First-principles data

We ran optB86b-vdW on r2SCAN geometries on a Sb substitutional on Zr in ZrB2 in P6/mmm, hexagonal (remark: not checked against measurements; may not be converged with the cell's size) and found that its solution energy of Sb relative to bulk Sb and bulk Zr is 7.40 eV.
We ran optB86b-vdW on r2SCAN geometries on an interstitial Mn atom in Mo2C in Pbcn, orthorhombic (remark: not checked against measurements) and found that its Mn defect formation energy (reference: elemental bulk Mn) is 3.65 eV.
We ran PBEsol on r2SCAN geometries on a Li substitutional on Ti in TiSi in Pnma, orthorhombic (remark: not checked against measurements) and found that its solution energy of Li relative to bulk Li and bulk Ti is 2.13 eV.
We ran PBEsol on r2SCAN geometries on an Al substitutional on C in HfC in Fm-3m, cubic (remark: not checked against measurements) and found that its solution energy of Al relative to bulk Al and diamond is 4.79 eV.
When interstitial N in NbC in Fm-3m (most stable site, N taken from NH3 with release of H2) is calculated with r2SCAN+rVV10 on rescaled r2SCAN geometries (remark: not checked against measurements; the defect's cell may have distorted, which slightly raises its energy), the energy of solution ΔE_sol (ZPE not included) is 4.56 eV and the solution energy with zero-point vibrational energy (ZPVE) evaluated at the r2SCAN level is 4.17 eV.
When a Sn substitutional on Si in IrSi in Pnma, orthorhombic is calculated with r²SCAN (remark: not checked against measurements), the solution energy of Sn relative to bulk Sn and bulk Si is 1.37 eV.
When one HF molecule in amorphous-phase GeSe2 (deepest energy well in a single cell, centered 2.86 Å from the closest atom of the undisturbed matrix, with a closest contact of 2.14 Å between H and Se) is calculated with PBE0-D3(BJ) on r2SCAN+rVV10 geometries (remark: not checked against measurements; a learned potential made the glass), the E(host + dissolved gas) − E(host) − E(free gas) is -0.52 eV.
We ran r²SCAN on an Os substitutional on Mo in MoP in P-6m2, hexagonal (chemical potentials bounded by the elemental phases or spontaneous vacancy formation, competing compounds not considered) (remark: not checked against measurements) and found that its defect formation energy of dissolved Os, Mo-rich chemical potentials, bulk Os reference is 1.48 eV and its defect formation energy of dissolved Os, P-rich chemical potentials, bulk Os reference is 0.07 eV.
We ran PBEsol on r2SCAN geometries on a K substitutional on Zr in ZrC in Fm-3m, cubic (chemical potentials bounded by the elemental phases or spontaneous vacancy formation, competing compounds not considered) (remark: not checked against measurements) and found that its defect formation energy of dissolved K, Zr-rich chemical potentials, bulk K reference is 8.71 eV and its defect formation energy of dissolved K, C-rich chemical potentials, bulk K reference is 7.74 eV.
We ran HSE06 on r2SCAN geometries on Ag_i in CDO (SiCOH), CH3/Si = 2/3 (charge q = -1, EF − E_VBM = Eg/2, mean of the per-cell minimum-energy sites) (remark: not checked against measurements; the glass is a bond-switching model) and found that its solution energy relative to a free silver atom is 1.92 eV.
We ran PBEsol on r2SCAN geometries on a single interstitial Mg atom in a-Ru37Ta37N26 (relaxed from the largest voids, site-averaged) (remark: not checked against measurements; a learned potential made the glass) and found that its E_sol vs. bulk Mg is 0.52 eV.
We ran PBEsol on r2SCAN geometries on an interstitial Ga atom in V2AlC in P6_3/mmc, hexagonal (remark: not checked against measurements) and found that its Ga defect formation energy (reference: elemental bulk Ga) is 3.02 eV.
When a single interstitial P atom in a-TaC (relaxed from the largest voids, site-averaged) is calculated with PBEsol on r2SCAN geometries (remark: not checked against measurements; a learned potential made the glass; the glass settled further at some sites), the E_sol vs. bulk P is -0.35 eV.
When an Ir substitutional on B in HfB2 in P6/mmm, hexagonal (chemical potentials bounded by the elemental phases or spontaneous vacancy formation, competing compounds not considered) is calculated with optB86b-vdW on r2SCAN geometries (remark: not checked against measurements; may not be converged with the cell's size), the defect formation energy of dissolved Ir, Hf-rich chemical potentials, bulk Ir reference is 3.32 eV and the defect formation energy of dissolved Ir, B-rich chemical potentials, bulk Ir reference is 4.89 eV.
When a Zr substitutional on Si in Mo3Si in Pm-3n, cubic (chemical potentials bounded by the elemental phases or spontaneous vacancy formation, competing compounds not considered) is calculated with r²SCAN (remark: not checked against measurements), the defect formation energy of dissolved Zr, Mo-rich chemical potentials, bulk Zr reference is 1.37 eV and the defect formation energy of dissolved Zr, Si-rich chemical potentials, bulk Zr reference is 2.70 eV.
When an interstitial Rh atom in Ta2C in P-3m1, trigonal is calculated with optB86b-vdW on r2SCAN geometries (remark: not checked against measurements), the Rh defect formation energy (reference: elemental bulk Rh) is 4.91 eV.